Calculated properties

We ran r²SCAN+rVV10 on SiCl4 adsorbed on fluorinated α-Al2O3(1-102) with 8.2 terminal F and 8.2 bridging F per nm² (intact molecule, surface coverage 0.82 nm^-2) (remark: the surface is metastable, as it has a lower form; at best metastable, as a reacted form is lower in r2SCAN+rVV10) and found that its shortest bond from adsorbate Cl to surface Al is 2.35 Å and its largest change in Si-Cl bond length on adsorption is 0.150 Å.